Calculated properties

Compound  Space group  System  Method  Remark  Result
Sn2Ge2STe3  Cm  -  DFT-PBE  -  direction-averaged hole mass mh (harmonic mean) 0.131 m_e
BaTiO3  C2221  +1.5% uniaxial strain along [001], other dimensions held  DFT-PBE  -  direction-averaged hole mass mh (harmonic mean) 1.806 m_e; strain energy 2.029 meV/atom; uniaxial tensile stress (negative in compression) 3.411 GPa
ScSbO4  Cmmm  -  DFT (LDA)  -  direction-averaged hole mass mh (harmonic mean) 1.682 m_e
KCu2NbSe4  Ama2  at 2 GPa  DFT-PBE  doubtful  direction-averaged hole mass mh (harmonic mean) 0.981 m_e